| formula | symmetry | system | method | remark | E_surf [J/m²] |
|---|---|---|---|---|---|
| Pd4Au5(100) surface | I4/mmm | - | r2SCAN meta-GGA | - | 1.42 |
| Ca4Al6O13(110) surface | I-43m | - | r2SCAN meta-GGA | may be polar | 1.64 |
| ZrMn4Si2(001) surface | P4_2/mnm | - | r2SCAN meta-GGA | - | 2.08 |
| GaTeCl(010) surface | Pnnm | - | r2SCAN+rVV10 | - | 0.13 |
| Bi8Se9(01-15) surface | R-3m | - | r2SCAN+rVV10 | perhaps lowered by a distortion | 0.48 |
| Sr2YIrO6 | P21/c | (11-1) surface | r2SCAN meta-GGA | perhaps lowered by a distortion | 1.32 |
| Zr2Ge(312) surface | I4/mcm | - | GGA-PBEsol | - | 2.08 |
| Pb2ZrTiO6 | Fm-3m | (100) surface | r2SCAN meta-GGA | perhaps lowered by a distortion | 0.94 |
| BiRu2O7(010) surface | I2_12_12_1 | - | r2SCAN meta-GGA | perhaps lowered by a distortion | 0.39 |
| Tl2SnO3(001) surface | Pnma | - | r2SCAN meta-GGA | - | 0.26 |
| Ba5GeBr5 | C2/m | (010) surface | r2SCAN meta-GGA | - | 0.25 |
| NaCd4P3(0001) surface | R-3m | - | r2SCAN+rVV10 | - | 0.51 |
| CdGa4O7 | C2/c | (110) surface | r2SCAN meta-GGA | - | 1.25 |
| Sc3ZrN3 | I-43m | (310) surface | r2SCAN meta-GGA | - | 1.80 |
| L12 VPd3(111) surface | - | - | r2SCAN meta-GGA | - | 1.58 |
| InOF(111) surface | Fddd | - | r2SCAN meta-GGA | - | 1.03 |